Simulation summary

At the RPBE//r²SCAN+rVV10 level, the reaction O-H* + SiMe3(OMe) + H2O → O-SiMe3* + MeOH + H2O (first ligand exchange) on α-cristobalite SiO2(101) terminated by 4.9 non-geminal single silanol groups per nm² (slab model with a 1.63 nm² lateral cell) (remark: not checked against measurements) shows a co-adsorption energy of the two molecules in the initial state, with negative values meaning binding of -0.36 eV, an overall reaction energy, from separated reactants to separated products of -0.09 eV, a reaction energy for the lowest-energy site found, between separated reactants and separated products of -0.09 eV, an energy of the adsorbed products relative to the separated reactants, before desorption of -0.33 eV and a combined desorption energy of both gas-phase products of 0.24 eV.